DFT results

## ordered Hg0.5Zn0.5Se2C2N2 (I-4, #82)
r2SCAN meta-GGA results
hole mass (in the ab plane): 9.3 m_e
hole mass (along c): 2.4 m_e

## C3Ga2Ta5 (R-3m, #166)
r2SCAN meta-GGA results
plasma frequency: 3.25 eV
rms Fermi velocity: 5.13 ×10⁵ m/s
resistivity times mean free path: 26.9 ×10⁻¹⁶ Ω m²
lowest plasma frequency: 1.57 eV
highest plasma frequency: 3.82 eV
resistivity times mean free path along best axis: 20.0 ×10⁻¹⁶ Ω m²

## AsLaOTa (P4/nmm, #129)
r2SCAN meta-GGA results
nearest neighbours (La–O): 2.37 Å
nearest neighbours (Ta–As): 2.68 Å

## GeZr2 (I4/mmm, #139)
r2SCAN meta-GGA results
colour CIELAB (L*): 78
colour CIELAB (a*): 1
colour CIELAB (b*): 5
colour CIELAB (C*): 5